Within PBEsol, the (101) face of ordered Ba$_{0.8}$Ca$_{0.2}$F$_{2}$ in I4/m, #87 (10.2 Å thick film) is found to have a calculated band gap of 5.81 eV. Within r2SCAN, Sr$_{2}$CoOsO$_{6}$ in I4/m, #87 is found to have a calculated band gap of 0.00 eV.